Within PBE, Li4Zn4AsP3 in P-43m, no. 215 is found to have a volume of 16.3 Å³ per atom.
Within r2SCAN+SOC, a (10-10)-oriented surface of Zr3Te2S in R32, no. 155 (5.5 Å slab) (remark: doubtful: it includes the strain energy of another functional's geometry) is found to have a surface energy of 0.96 J/m².
Within PBEsol, a neutral missing niobium atom in β-diniobium nitride (27-site supercell, μ_Nb at the Nb-rich limit) is found to have a formation energy of 3.25 eV.
The (100) surface of TaV in Cmmm (9.6 Å film) was studied in PBE, where its surface energy equals 2.37 J/m².